AgZnGa (I4mm, no. 107), (100) face, d_slab = 12.1 Å by r2SCAN (remark: doubtful) -> density of electronic states g(E) within roughly 0.2 eV on either side of the Fermi level 0.247 states/eV per atom
Ge2Bi2S2Te3 (Cm, no. 8) by rev-vdW-DF2 -> mean atomic volume 29 Å³ per atom